1. Re2YSiC (Cmcm): r2SCAN+rVV10 cell volume per atom 15.4 Å3/atom
2. L12 Al3Ti (Pm-3m), H interstitial: r2SCAN E_bind (single H interstitial) -0.67 eV, relaxation volume of one H interstitial 2.0 Å³, M_tot(host cell + one H atom) − M_tot(host cell) 0.00 μB
3. AuNaTe (P63/mmc): r2SCAN shear elastic modulus 11 GPa, tensile modulus 31 GPa
4. (100)-oriented ordered ZnSn0.5Si0.5As2 surface (I-4): r2SCAN r2SCAN molecular adsorption energy of CO2 -0.19 eV
5. (101)-oriented Co9Si4B2 surface (I-42m): r2SCAN surface energy 2.41 J m-2
6. ordered BeSiAs1.5P0.5 (C2): HSE06 computed lowest direct bandgap 1.67 eV, computed E_g^SOC 1.53 eV
7. FeCuAl (P4/nmm), compare: mixture: RPBE volume calculated with the RPBE functional 12.86 Å3/atom, RPBE formation energy -0.213 eV/atom, highest RPBE on-site magnetic moment 2.18 μB
8. (11-20)-oriented Sc2SrO surface (R-3m): r2SCAN vacuum work function 2.66 eV
9. GeVO2 (C2/m): r2SCAN+U shear elastic modulus 63 GPa, tensile modulus 162 GPa
10. Ir4MgB4 (P42/n): r2SCAN cell volume per atom 12.4 Å3/atom
11. ordered Hg0.25Cd0.75Te (I-42m): HSEsol cell volume per atom 33.9 Å3/atom
12. (411)-oriented Co3Mn5 surface (Im-3m): r2SCAN surface energy 2.35 J m-2